Calculated properties

With r²SCAN, we obtain for AgIn(SO4)2 (C2/m) a highest phonon frequency of 1287 cm-1, a highest longitudinal phonon frequency at gamma of 1287 cm-1, a mean phonon frequency of 470 cm-1, a Debye temperature of the mean phonon frequency of 901 K, a widest phonon gap of 303 cm-1 and a zero point energy of 87.3 meV/atom. With r2SCAN+U, we obtain for olivine FePO4 a highest phonon frequency of 1232 cm-1, a highest longitudinal phonon frequency at gamma of 1232 cm-1, a mean phonon frequency of 492 cm-1, a Debye temperature of the mean phonon frequency of 945 K, a widest phonon gap of 217 cm-1 and a zero point energy of 91.6 meV/atom. With r2SCAN+rVV10, we obtain for Cu2ZnSnTe3Se (Cm) (remark: may be too low, without LO-TO splitting) a highest phonon frequency of 219 cm-1. With r2SCAN+rVV10, we obtain for Rb2PtAs2 (Cmcm) a highest phonon frequency of 293 cm-1, a mean phonon frequency of 106 cm-1, a Debye temperature of the mean phonon frequency of 204 K, a widest phonon gap of 65 cm-1, a zero point energy of 19.8 meV/atom and an isochoric specific heat at 298 K of 0.235 J/(g K).